DFT results

Within r²SCAN, Ti2CrB6 (space group P6/mmm) is found to have a density of states at the Fermi level of 0.18 per eV per atom.
Within r²SCAN, TlCe3 (space group Pm-3m, #221) is found to have a density of states at the Fermi level of 1.91 per eV per atom.
Within r²SCAN, V4SiSb2 (space group I4/mcm) is found to have a density of states at the Fermi level of 0.63 per eV per atom.
Within r²SCAN, ZnZr2P (space group P21/m, #11) is found to have a density of states at the Fermi level of 0.44 per eV per atom.
NiFeY2Si4 (space group Amm2, #38) was studied in r²SCAN, where its density of states at the Fermi level equals 0.42 per eV per atom.
Within r²SCAN, Ga7Ni3 (space group Im-3m, #229) is found to have a density of states at the Fermi level of 0.21 per eV per atom.
GaZnCu2Y (space group Imm2, #44) was studied in r²SCAN, where its density of states at the Fermi level equals 0.54 per eV per atom.
Al4Au4Mg3 (space group Immm, #71) was studied in r²SCAN, where its density of states at the Fermi level equals 0.30 per eV per atom.
Within r²SCAN+rVV10, TaMnTe4 (space group P-3m1, #164) is found to have a density of states at the Fermi level of 0.47 per eV per atom.
Within r²SCAN, CuNi9Ta2 (space group P4/mmm, #123) is found to have a density of states at the Fermi level of 0.44 per eV per atom.
Within r²SCAN, Zn2AuCu6 (space group C2/m, #12) is found to have a density of states at the Fermi level of 0.27 per eV per atom.
Within r²SCAN, InMg2 (space group Pnma, #62) is found to have a density of states at the Fermi level of 0.36 per eV per atom.
Au5Cu (space group P-62m, #189) was studied in r²SCAN, where its density of states at the Fermi level equals 0.29 per eV per atom.
Np2Ce2S7 (space group Imm2, #44) was studied in r²SCAN, where its density of states at the Fermi level equals 0.77 per eV per atom.
NbScP (space group Pnma, #62) was studied in r²SCAN, where its density of states at the Fermi level equals 0.42 per eV per atom.
Within r²SCAN, Cu3YBa4O9 (space group Pm-3n, #223) is found to have a density of states at the Fermi level of 0.093 per eV per atom.
Al20Cr2Y (space group Fd-3m, #227) was studied in r²SCAN, where its density of states at the Fermi level equals 0.42 per eV per atom.
Within r²SCAN, Sn3AlBa3 (space group C2/m, #12) is found to have a density of states at the Fermi level of 0.28 per eV per atom.
Within r²SCAN, Zn6AuTi2 (space group Cmmm, #65) is found to have a density of states at the Fermi level of 0.47 per eV per atom.
Within r²SCAN, Cr3Ta4 (space group P6/mmm, #191) is found to have a density of states at the Fermi level of 0.71 per eV per atom.
Within r²SCAN, SnAuCu3 (space group P213, #198) is found to have a density of states at the Fermi level of 0.39 per eV per atom.
Within r²SCAN, LaCuGa (space group P-6m2) is found to have a density of states at the Fermi level of 0.52 per eV per atom.
Within r²SCAN+rVV10, In6SnBi2 (space group C2/m) is found to have a density of states at the Fermi level of 0.44 per eV per atom.
Within r²SCAN, Pd4Ba2SbAs3 (space group P-4m2, #115) is found to have a density of states at the Fermi level of 0.54 per eV per atom.
Within r²SCAN, GaCuScY (space group F-43m, #216) is found to have a density of states at the Fermi level of 0.58 per eV per atom.
CaY7 (space group Fm-3m) was studied in r²SCAN, where its density of states at the Fermi level equals 1.00 per eV per atom.
Au3Se5 (space group P1, #1) was studied in r²SCAN+rVV10, where its density of states at the Fermi level equals 0.070 per eV per atom.
EuSeO4 (space group Cmcm) was studied in r²SCAN, where its density of states at the Fermi level equals 0.24 per eV per atom.
CuHf4Si3 (space group Pmm2, #25) was studied in r²SCAN, where its density of states at the Fermi level equals 0.48 per eV per atom.
Within r²SCAN, BiRh4La2As3 (space group P-4m2, #115) is found to have a density of states at the Fermi level of 0.63 per eV per atom.
Within r²SCAN, Zn5Ir2La (space group Immm, #71) is found to have a density of states at the Fermi level of 0.33 per eV per atom.
Within r²SCAN+rVV10, Bi3Ag2Sr3 (space group Cmcm, #63) is found to have a density of states at the Fermi level of 0.30 per eV per atom.